Computed values

We ran DFT (PBEsol) on a neutral Br-on-I antisite in Rb2BrI (P4/mmm) (32-atom cell, from the pure elements) and found that its E_f is -0.48 eV.

We ran DFT (PBEsol) on the neutral Cu_i defect in ZnSiN2 (R3m) (28-atom cell, from the pure elements) (remark: doubtful: it includes the strain energy of another functional's geometry) and found that its E_f is 4.41 eV.